First-principles data

CaRuO4 [I4_1/amd, #141], -3% biaxial strain in the (001) plane, other dimensions held
functional: GGA-PBEsol
net magnetic moment μ: 0.0 Bohr magnetons per atom

Zr2Ta2NbCo [C2/m, #12], -1% uniaxial strain along [001]
functional: r²SCAN
DOS near E_F (about ±0.2 eV): 0.665 states/eV per atom
strain energy per atom: 1.075 meV atom⁻¹
uniaxial stress σ (positive in tension): -1.815 GPa

HgO [P3221], +2% uniaxial strain along [11-20], other dimensions held
functional: rev-vdW-DF2
remark: doubtful: the k-points may have missed a band edge, or a crossing of bands
electron effective mass: 1.84 m_0

VCo4Ga3 [I4/mmm, #139]
functional: r²SCAN
mean atomic volume: 12 Å3/atom